With optPBE-vdW, we obtain for monoclinic Hf3 S4 Zr5 (Cm) a formation energy from the elements of -1.13 eV/atom.
With SOGGA, we obtain for triclinic As1 F4 (P1) (P = 6 GPa) a calculated E$_g$ of 4.19 eV.
Calculations on tetragonal N1 Na1 Se1 Sr2 (P4/mmm) with r2SCAN yield a V/N of 24.1 Å³ per atom.
With PET-OMAD-S (machine-learned potential), we obtain for GaAlS2Se (Cm) (+1% biaxial strain in the (100) plane, other dimensions held) a wavenumber of the lowest-lying optical phonon at the Brillouin zone centre (negative if imaginary) of 77.98 1/cm.